Simulation summary

AlN, S substitutional on N paired with a C substitutional on N, in its lowest form at each charge by HSE06 hybrid DFT (remark: not checked against measurements) -> relaxation volume in charge state +1 with the Fermi level at the valence band maximum 15.5 Å^3, relaxation volume in charge state +1 with the Fermi level at the conduction band minimum 22.5 Å^3, gradient of formation energy against tensile biaxial strain, (001) plane, charge +1, p-type limit (EF at VBM) -262 meV/%, minimum ∂E_form/∂ε over orientations, uniaxial tension along [100] with lateral relaxation, charge state +1, Fermi level at Ev -100 meV/%, formation energy change per unit tensile strain under [100] uniaxial stress, highest value over orientations, q = +1, EF at the valence band maximum -89 meV/%
α-Ga2O3 (R-3c) with Mo at 6.25% of the Ga positions and a dopant density of 2.6 × 10²¹ /cm³, periodic array of neutral dopants, at the undoped r2SCAN lattice, no spin-orbit coupling by r2SCAN meta-GGA (remark: not checked against measurements) -> computed mean energy of the majority-spin in-gap impurity band above the valence band maximum 2.82 eV, computed bottom of the majority-spin impurity band in the band gap, measured from the valence band maximum 2.76 eV, computed top of the spin-up (majority) in-gap impurity band, referenced to the valence band top 2.95 eV, electron occupancy of the in-gap impurity band in the majority-spin channel 100 %, weight of the majority-spin in-gap impurity states on the Mo site 79 %, total projected weight on Mo's neighbors of the in-gap impurity states in the majority spin channel 13 %